{"compound": "FePO₄-II", "system": "Fe 2p photoelectron line, reference: LaFePO, in space group 129", "method": "DFT-r2SCAN", "binding energy relative to the valence band maximum [eV]": 708.68, "XPS chemical shift [eV]": 1.88, "final-state screening contribution to the chemical shift [eV]": 0.48}